Simulation summary

Crystal & System & Functional & Remark & avg. bond length (stretching bonds) [Å] \\
\hline
H/Si(001)-(2×1) (fully covered apart from the reacting sites) & band of the symmetric Si-B stretch of BH2 bonded to two Si (mixed with the motion of the slab's own bonds; one mode per cell) at the reacting site after the step B2H6(g) → BH3* + BH3(g) (at the two atoms of one dimer (bare Si and bare Si)), lateral cell size 2.4 nm² & rev-vdW-DF2 & the product may have lower forms & 2.070 \\
SiO2 (amorphous, surface OH: 4.1 nm⁻²) & band of the O-H stretch of weakly hydrogen-bonded OH bonded to Si (one mode per cell) at the reacting site after the step O-H* + SiMe3Cl → O-SiMe2Cl* + CH4, lateral cell size 1.5 nm² & rev-vdW-DF2 & one small patch, and a learned potential made the glass; the product may have lower forms & 0.985 \\